Computed values

HSE06 on r2SCAN geometries predicts that an In atom (bonded to 6 O at 2.07 to 2.41 Å) in amorphous In-Ga-Zn-O (In:Ga:Zn = 5:1:3) (non-defective cell, melt-quench realization 4) (remark: such values missed their lab check, which had only other elements; a learned potential made the glass) has a quadrupole coupling C_Q of ¹¹⁵In of -175 MHz. rev-vdW-DF2//r2SCAN+rVV10 predicts that the reaction O-H* + WF6 → O-WF5* + HF (first ligand exchange) on α-cristobalite SiO2(101) with 4.9 single silanols per nm² (1.63 nm² cell) (remark: r2SCAN+rVV10 missed its lab check on barriers) has an activation barrier (from the adsorbed state) of 0.83 eV, a transition-state energy (relative to the separated reactants) of 0.58 eV, a reverse barrier (from the adsorbed products) of 0.73 eV and an overall barrier (largest rise from any state to a later one, desorption included) of 0.83 eV. hybrid DFT (HSE06) predicts that the Hᵢ defect in A-type lanthanum sesquioxide (charge 0, spin 1/2, about D3d symmetry, nucleus: H with 6 O at 2.47 Å and 6 La at 2.74 to 2.75 Å, part of the defect and with the most spin) (remark: this charge is never the stable one) has a principal ¹H hyperfine value (smallest in size) of 1155 MHz, a principal ¹H hyperfine value (middle in size) of 1155 MHz and a principal ¹H hyperfine value (largest in size) of 1162 MHz. r2SCAN+rVV10 gives one Ne atom on free-standing graphene with a six-atom hole (one ring) (permeation TS) (remark: within the noise) a harmonic wavenumber of the guest with the sheet held still (2nd highest mode) of 88 cm-1 and an imaginary wavenumber along the path with the sheet held still of 30 cm-1.